DFT results

At the PET-OMAD-S (machine-learned potential) level, trigonal BaGa<sub>2</sub>Au<sub>3</sub> (space group P-3m1, #164) (remark: doubtful: the cell and its end members may not have kept one structure) shows a formation energy referenced to the P6/mmm phases of BaGa<sub>5</sub> and BaAu<sub>5</sub> of -190.8 meV atom⁻¹.